First-principles data

Within HSE06 hybrid DFT, a Si vacancy near the SiO2/4H-SiC interface, with SiO2 on both polar faces (at a depth of 3.2 Å in 4H-SiC, measured from interface 1 between its Si face (0001) and SiO2) (remark: one site in one model; this method missed its lab check) is found to have a trap energy ET − EV for the -1/-2 transition, with EV of 4H-SiC of 2.12 eV and a trap energy ET − EV for the -2/-3 transition, with EV of 4H-SiC of 2.75 eV.